Simulation summary

DFT-PBEsol gives chalcopyrite ZnSnAs2 (space group I-42d) (-0.5% biaxial strain in the (001) plane) a lowest Γ-point phonon frequency excluding acoustic modes (imaginary reported as negative) of 58.73 cm^-1.